Calculated properties

Calculations on Nb12TaMo3 (Amm2) with r²SCAN yield a N(E) within ~0.4 eV of EF of 1.140 states/eV per atom and a mixing energy relative to Nb3Mo and Nb3Ta in the I4/mmm structure of -0.899 meV atom⁻¹. With HSE06, we obtain for the (100) surface of Fe7Ga3 (C2/m) (12.7 Å film) (remark: doubtful: it includes the strain energy of another functional's geometry) a surface energy σ of 1.7 J/m². With PBEsol, we obtain for Cd2Zn3STe4 (R3m) a polycrystalline shear modulus in the Voigt-Reuss-Hill approximation of 18.34 GPa, a Hill-averaged Young's modulus of 48.77 GPa, an elastic tensor component C11 of 72.10 GPa, an elastic tensor component C12 of 33.98 GPa and an elastic tensor component C13 of 31.94 GPa. Calculations on MnAg8 (I4/mmm) with PBEsol yield a density of 10.30 g/cm³, an average distance from each atom to its closest neighbor of 2.832 Å, a lattice parameter a of 8.572 Å, a cell length c of 4.029 Å and a mean interatomic distance between silver and its 12 nearest neighbouring atoms of 2.857 Å. With r2SCAN+D3(BJ), we obtain for Zn7Al (I4/mmm) a cell volume per atom of 14 Å³ per atom. With TM, we obtain for the (010) surface of SnSi6C (Cm) (9.1 Å film) (remark: doubtful: it includes the strain energy of another functional's geometry) a surface energy σ of 1.1 J/m². Calculations on Sr_In in AgInSe2 (R-3m) (1 in 7) with SevenNet-l3i5 (machine-learned potential) yield a ΔE_sub of -2.7 eV. Calculations on SrMgPdGe2 (I-4m2) with MACE-MPA-0 (machine-learned potential) yield an elastic tensor component C44 of 41.59 GPa, a Poisson's ratio (Voigt–Reuss–Hill average) of 0.260, a vL (polycrystal) of 4.326 km s⁻¹, a polycrystalline transverse sound velocity of 2.463 km s⁻¹ and a Debye temperature from elastic constants of 293.9 K. As measured, bulk SrNi2P2 (phase not stated) has a band gap of 0 eV (a metal, no gap). With HSE06, we obtain for the (100) surface of SrNi2P2 (I4/mmm) (15.6 Å film) a calculated electronic band gap of 0.0 eV. With r²SCAN, we obtain for Sc6HfTi3N8 (Cm) a density of 5.360 g/cm³, an average distance from each atom to its closest neighbor of 2.179 Å, a lattice parameter a of 25.82 Å, a b lattice parameter of 3.128 Å, a cell length c of 5.414 Å and a conventional unit cell angle β of 94.00 °. With r²SCAN, we obtain for ScPdCuSn (F-43m) a cell volume per atom of 17 Å³ per atom. Calculations on YNi2B2C (100) (I4/mmm) (3.5 Å film) with PBEsol yield a WF of 4.4 eV.